Computed values

r2SCAN + spin-orbit coupling predicts that BiGeSbO6 in P-31c has a spin splitting ΔEVB of 0.00 meV, a VB spin-splitting coefficient α of 0.00 eV Å, a spin-orbit-induced spin splitting in the conduction band of 0.00 meV and a CB spin-splitting coefficient α of 0.00 eV Å.
r2SCAN+U gives K2NiPd2O6 in C2/m an effective electron mass at 17° to the [10−1] direction of 1.4 m_0, an electron m* (∥ b) of 2.1 m_0 and an effective electron mass at 7° to the [101] direction of 7.9 m_0.
DFT-HSE06 gives Cl8 Fe1 Ga2 in #15 a calculated E_gap of 3.90 eV.
r2SCAN+U predicts that NaNiCo3O8 in C2/m has a nearest-neighbour bond length d(Co–O) of 1.86 Å, a nearest-neighbour bond length d(Ni–O) of 1.86 Å and a nearest-neighbour bond length d(Na–O) of 2.42 Å.
DFT-r2SCAN gives As1 C1 Nb1 V1 in #164 a volume-normalised absorption cross-section of a small spherical particle in water over 400–700 nm of 14 μm²/μm³ and a volume-normalised absorption cross-section of a small spherical particle in water over 700–1350 nm of 4.5 μm²/μm³.
DFT-r2SCAN gives Sc6NiSb2 in P-62m a magnitude of the Sb quadrupole coupling constant of 23.4 MHz and a highest-frequency Sb NQR line of 7.01 MHz.
r2SCAN+rVV10 gives Ca1 La1 Se2 in #123 a calculated E_gap of 0.00 eV.
DFT-r2SCAN predicts that Fe4 Hf1 V1 in #216 has a DOS at the Fermi level (SOC included) of 0.82 per eV per atom and a cohesive energy with SOC of 4.96 eV atom⁻¹.